## wurtzite AlN doped with 29.2% Sc on the cation sites, stress-free, Al$_{34}$Sc$_{14}$N$_{48}$ SQS supercell, one configuration
r2SCAN results
a-axis lattice constant: 3.242 Å
unit-cell dimension along the c axis: 5.019 Å

## polar orthorhombic (Pca21) HfO2 with Al on 6.25% of the cation sites, Ti on 3.12% of the cation sites and compensating vacancies on 1.56% of the O sites, stress-free, one quasi-random Hf29Al2TiO63 cell
r2SCAN+rVV10 results
remark: not checked against measurements
a-axis lattice constant: 5.226 Å
cell parameter b: 4.986 Å
unit-cell dimension along the c axis: 5.029 Å